formula & space group & system & experiment & functional & result \\
\hline
K$_3$NaNi$_4$O$_{14}$Si$_4$ & P312 & - & - & r²SCAN+U & magnetization M 0.0 μ_B/atom \\
Bi2O3 & R3 & - & Bi2O3 (P21/c): formation enthalpy = -1.19 eV/atom & r2SCAN meta-GGA & formation enthalpy -1.2 eV per atom \\
InMg$_4$PTe$_4$ & Cmc2$_1$ & - & - & HSE06 hybrid DFT & calculated electronic band gap 2.8 eV \\
Hf$_2$O$_5$SZr & P2$_1$/c & - & - & r²SCAN+rVV10 & density 8.46 g/cm^3; energy above the convex hull of competing phases 32 meV/atom; cohesive energy per atom 7.57 eV per atom \\
Cs$_2$La$_6$Te$_9$ & P6$_3$/mcm & - & - & r²SCAN+rVV10 & formation enthalpy -1.8 eV per atom \\
Se$_4$Sn$_2$Zr & Pbam & - & - & the study of doping limits (r²SCAN+rVV10, against HSE06's band edges) & n-type Fermi-level pinning position below the conduction band edge 0.18 eV; p-type dopability limit above the valence band edge -0.41 eV \\
MgAl6O10 & Cm & (001) surface & - & r2SCAN meta-GGA & surface formation energy 1.4 J/m^2 \\
AlCu$_2$Pt$_4$Zn & P4/mmm & (112) surface, slab: large & - & RPBE & E$_{ad}$ of H using RPBE -0.51 eV; E$_{ads}$ of OH (RPBE) -0.07 eV; E$_{ads}$(H) − E$_{ads}$(OH) (RPBE) -0.44 eV \\
AgBi$_6$Cl$_5$S$_{19}$Zr$_6$ & P2$_1$/m & - & - & r²SCAN+rVV10 & Wulff-shape surface energy Σγ_hkl A$_{hkl}$/ΣA_hkl 0.29 J/m^2; percentage of total facet area from the dominant form in the equilibrium morphology 31 %; Wulff shape flatness 1.2; elongation of the equilibrium crystal shape 2.48; Wulff crystal sphericity 0.80; formation energy at a particle size of 5 nm -1.131 eV per atom \\
N$_8$Sc$_6$W & R3m & - & - & r2SCAN meta-GGA & volume per atom 12 A^3/atom \\
CuGdHg$_{23}$Mg$_7$Te$_{32}$ & Cm & - & - & r²SCAN+rVV10 & formation enthalpy -0.4 eV per atom \\
ScTcC2 & R3m & (10-11) surface & - & r2SCAN meta-GGA & surface formation energy 2.2 J/m^2 \\